Calculations on Ar (Pm$\bar{3}$n) with r²SCAN+D3(BJ) yield a calculated VBM–CBM gap of 9.32 eV. Measurements on Ar (solid) find a band gap of 14.15 eV (20 K, from exciton series limit, vacuum ultraviolet reflectance).